Simulation summary

## C8H6BrN3O [P-1]
r²SCAN+rVV10 results
E above hull: 409 meV per atom
energy of cohesion: 4.93 eV per atom
mass per unit volume: 1.91 g/cm^3

## Pa2O4F [R-3m]
r²SCAN results
DOS(EF) (with SOC): 0.67 per eV per atom

## Ca5Au2Ge [I4/mcm]
r²SCAN results
5d orbital population per Au atom (occupied states): 9.8
occupied Au 5d band centre relative to EF: -4.92 eV
4s orbital population per Ge atom (occupied states): 1.8
occupied Ge 4s band centre relative to EF: -7.88 eV
4p orbital population per Ge atom (occupied states): 4.3
occupied Ge 4p band centre relative to EF: -1.60 eV

## Eu2BN2Br [R-3m]
r²SCAN shifted to the HSE06 gap results
refractive index in the long-wavelength limit: 2.16
ε∞: 4.66
refractive index n (λ = 589 nm): 2.40
long-wavelength birefringence: 0.072
birefringence value (Δn) at λ = 589 nm: 0.178
direct absorption edge (α = 1 μm⁻¹): 1.84 eV